{"compound": "Cu₃Bi₂Cs₃O₆", "space_group": "R3̄m", "system": "(0001) slab", "method": "r2SCAN meta-GGA", "surface energy σ [J m⁻²]": 0.16}
{"compound": "Nb₈O", "space_group": "Fmmm", "system": "(111) slab", "method": "r2SCAN meta-GGA", "surface energy σ [J m⁻²]": 2.38}
{"compound": "CrSi63", "space_group": "P-43m", "system": "(100) surface", "method": "r2SCAN meta-GGA", "surface energy σ [J m⁻²]": 1.57}
{"compound": "Li2TlBiMgSe4", "space_group": "R3m", "system": "(0001) surface", "method": "r2SCAN meta-GGA", "surface energy σ [J m⁻²]": 0.17}
{"compound": "barium tetrafluoridobromate(III)", "space_group": "I4̄", "system": "(112) slab, another termination", "method": "r2SCAN meta-GGA", "remark": "may be polar", "surface energy σ [J m⁻²]": 0.35}
{"compound": "Ba23HgSb8(BO3)8", "space_group": "P3m1", "system": "(11-22) surface", "method": "r2SCAN meta-GGA", "remark": "may be polar", "surface energy σ [J m⁻²]": 0.65}
{"compound": "IrSiS", "space_group": "P2₁/c", "system": "(100) slab", "method": "r2SCAN+rVV10", "surface energy σ [J m⁻²]": 1.06}
{"compound": "AgPN₂", "space_group": "I4̄2d", "system": "(213) slab", "method": "r2SCAN meta-GGA", "remark": "may be polar", "surface energy σ [J m⁻²]": 1.64}
{"compound": "NiMo₃B₃", "space_group": "Cmcm", "system": "(130) slab, spin polarization neglected", "method": "r2SCAN meta-GGA", "surface energy σ [J m⁻²]": 3.04}
{"compound": "V₃Cr₂Sc₃Co₄O₁₆", "space_group": "P2", "system": "(001) slab", "method": "r2SCAN meta-GGA", "surface energy σ [J m⁻²]": 1.30}
{"compound": "Al₇C₃N₃", "space_group": "P6₃mc", "system": "(0001) slab", "method": "r2SCAN meta-GGA", "surface energy σ [J m⁻²]": 1.16}
{"compound": "copper chromate", "space_group": "P1̄", "system": "(001) slab", "method": "r2SCAN+U+rVV10", "remark": "may be polar", "surface energy σ [J m⁻²]": 1.20}
{"compound": "RuLaGe₃", "space_group": "Pm3̄n", "system": "(111) slab", "method": "r2SCAN meta-GGA", "surface energy σ [J m⁻²]": 1.20}
{"compound": "Ni₄SmSi", "space_group": "Cmmm", "system": "(131) slab, spin polarization neglected", "method": "r2SCAN meta-GGA", "surface energy σ [J m⁻²]": 1.89}
{"compound": "Ti₁₆PdPb₇O₄₀", "space_group": "Amm2", "system": "(011) slab", "method": "r2SCAN meta-GGA", "surface energy σ [J m⁻²]": 0.54}
{"compound": "AlLa₃C", "space_group": "Imma", "system": "(101) slab", "method": "r2SCAN meta-GGA", "surface energy σ [J m⁻²]": 0.76}
{"compound": "dizirconium trioxide", "space_group": "P4̄m2", "system": "(101) slab", "method": "r2SCAN meta-GGA", "surface energy σ [J m⁻²]": 1.66}
{"compound": "Ni₁₉Ta₄Ti₃Te₂", "space_group": "P4̄m2", "system": "(001) slab, spin polarization neglected", "method": "r2SCAN meta-GGA", "surface energy σ [J m⁻²]": 0.06}
{"compound": "GdAg4Ir3(SO4)8", "space_group": "C2/m", "system": "(001) surface", "method": "r2SCAN meta-GGA", "surface energy σ [J m⁻²]": 0.37}
{"compound": "PtNb", "space_group": "Pmmm", "system": "(001) slab", "method": "r2SCAN meta-GGA", "surface energy σ [J m⁻²]": 1.86}
{"compound": "Ga₃₁Ho₁₆Sb", "space_group": "Cm", "system": "(101̄) slab", "method": "r2SCAN meta-GGA", "surface energy σ [J m⁻²]": 1.02}
{"compound": "orthorhombic rhenium(IV) oxide", "system": "(023) slab", "method": "r2SCAN meta-GGA", "surface energy σ [J m⁻²]": 2.03}
{"compound": "zinc-blende GaSb", "space_group": "F-43m", "system": "(331) surface", "method": "r2SCAN+rVV10", "remark": "may be polar", "surface energy σ [J m⁻²]": 0.85}
{"compound": "Y7Co6Al5", "space_group": "Pmn21", "system": "(001) surface", "method": "r2SCAN meta-GGA", "surface energy σ [J m⁻²]": 1.32}
{"compound": "Sr29La2O32", "space_group": "I4/mmm", "system": "(100) surface", "method": "r2SCAN meta-GGA", "surface energy σ [J m⁻²]": 0.62}
{"compound": "Zn₇CuLi₂₄P₄", "space_group": "P3m1", "system": "(101̄0) slab", "method": "DFT (PBEsol)", "remark": "perhaps lowered by a distortion", "surface energy σ [J m⁻²]": 0.81}
{"compound": "ordered Hf₀.₅Ti₀.₅W₂", "space_group": "F4̄3m", "system": "(100) slab", "method": "r2SCAN meta-GGA", "surface energy σ [J m⁻²]": 3.36}
{"compound": "Ta₄Ag₃LiO₁₂", "space_group": "Pm", "system": "(101̄) slab", "method": "r2SCAN meta-GGA", "remark": "may be polar", "surface energy σ [J m⁻²]": 1.04}
{"compound": "Co₄Zr₇As₈", "space_group": "F4̄3m", "system": "(100) slab, spin polarization neglected", "method": "r2SCAN meta-GGA", "remark": "may be polar", "surface energy σ [J m⁻²]": 1.41}
{"compound": "CuYAs₂", "space_group": "P4/nmm", "system": "(102) slab", "method": "r2SCAN+rVV10", "surface energy σ [J m⁻²]": 1.11}
{"compound": "Bi₈Pb₄TlNi₄", "space_group": "Pm", "system": "(101) slab, spin polarization neglected", "method": "r2SCAN meta-GGA", "surface energy σ [J m⁻²]": 0.13}
{"compound": "CsKAl6O4N4", "space_group": "P-421m", "system": "(001) surface", "method": "r2SCAN+rVV10", "surface energy σ [J m⁻²]": 0.11}